Calculated properties

Co2P2O7 (space group P-1) | GW (G₀W₀@r2SCAN) | computed band gap E$_g$ 4.77 eV
Pt3Cu4Au (space group I4/mmm) | DFT (r2SCAN) | plasma energy 5.08 eV | rms electron group velocity at E$_F$ 6.08 ×10⁵ m/s | product of resistivity and mean free path 12.9 ×10⁻¹⁶ Ω m² | smallest intraband plasma frequency 4.72 eV | maximum Drude plasma frequency 5.25 eV | electrical resistivity times electron mean free path (ρ·λ) for transport along the best axis 11.9 ×10⁻¹⁶ Ω m²
Fe$_3$OF$_5$ (space group No. 1) | r2SCAN+U | mean atomic volume 11.8 Å³ per atom
Cs$_2$Na$_2$B$_{10}$O$_{17}$ (space group No. 15) | DFT (r2SCAN) | electric field gradient V$_{zz}$ at Cs -4.97 ×10²¹ V/m² | (V$_{xx}$ − V$_{yy}$)/V$_{zz}$ at the Cs site 0.58 | magnitude of the Cs quadrupole coupling constant 0.413 MHz | maximum cesium nuclear quadrupole resonance (NQR) frequency 0.085 MHz | electric field gradient V$_{zz}$ at Na -1.31 ×10²¹ V/m² | (V$_{xx}$ − V$_{yy}$)/V$_{zz}$ at the Na site 0.74
SrMg2ZnF8 (space group Cmmm) | r2SCAN shifted to the HSE06 gap | static refractive index n(0) 1.42 | high-frequency dielectric constant ε$_∞$ 2.00 | n at 589 nm 1.42 | long-wavelength refractive-index anisotropy 0.015 | optical anisotropy Δn (589 nm) 0.015 | Abbe no. 110
Mg$_2$Ir$_2$AgZn$_5$ (space group No. 127) | DFT (r2SCAN) | worst-axis ρ$_{0λ}$ 31.0 ×10⁻¹⁶ Ω m²
CrCoAl$_5$ (space group No. 123) | DFT (r2SCAN) | plasma energy 4.71 eV | rms electron group velocity at E$_F$ 6.10 ×10⁵ m/s | product of resistivity and mean free path 13.9 ×10⁻¹⁶ Ω m² | smallest intraband plasma frequency 4.01 eV | maximum Drude plasma frequency 5.02 eV | electrical resistivity times electron mean free path (ρ·λ) for transport along the best axis 12.4 ×10⁻¹⁶ Ω m²
Hf$_4$W$_2$C$_3$P$_3$ (space group No. 15) | DFT (r2SCAN) | number of electrons in occupied 5d states per Hf atom 3.0 | number of electrons in occupied 5d states per W atom 4.8 | centre of gravity of the occupied W 5d states with respect to the Fermi energy -3.92 eV | number of electrons in occupied 2p states per C atom 3.3 | centre of gravity of the occupied C 2p states with respect to the Fermi energy -4.63 eV | number of electrons in occupied 3p states per P atom 3.7
La$_3$PdSn$_3$Ge$_2$ (space group No. 189) | DFT (r2SCAN) | Bader volume averaged over La sites 23.7 Å3 | Bader volume averaged over Pd sites 21.4 Å3 | Bader volume averaged over Sn sites 27.3 Å3 | Bader volume averaged over Ge sites 27.9 Å3
Cs2AgPuCl6 (space group Fm-3m) | r2SCAN+rVV10 | NN Ag–Cl separation 2.69 Å | NN Pu–Cl separation 2.69 Å | NN Cs–Cl separation 3.80 Å
MgHf2Pd9 (space group P4/mmm) | DFT (r2SCAN) | mean atomic volume 15.6 Å³ per atom
ordered Mg$_{0.5}$Hg$_{0.5}$O (space group No. 166) | DFT (r2SCAN) | r²SCAN energy gap without spin-orbit interaction 2.40 eV